Calculated properties

Bi₇O₄₈PdPtSc₇Sr₁₆ [P1, #1] | r²SCANh | calculated band gap: 1.71 eV
C₉F₆NaSc₇Ta₄W [P1, #1] | r2SCAN | calculated band gap: 0.00 eV
Mg₂Pt₂₃Ti₃ [P2/m, #10] | r2SCAN | calculated band gap: 0.00 eV
gamma-CuI [F-43m] | HSE06+D3 | calculated band gap: 2.74 eV; vs measured: band gap 3.12 eV (γ, cubic, direct, at low temperature)
CuLaTe₂ [P2₁/c, #14] | DD-r²SCANH with spin-orbit coupling | calculated band gap: 1.04 eV
As₂KTa [R-3m, #166] | HSE06 | calculated band gap: 0.00 eV
RuO₄ (ruthenium tetroxide) [I-43m, #217] | HSE06 | calculated band gap: 3.50 eV
As₂MgO₆ [C2/c, #15], start: r²SCAN | GW (G₀W₀@r²SCAN) | calculated band gap: 6.63 eV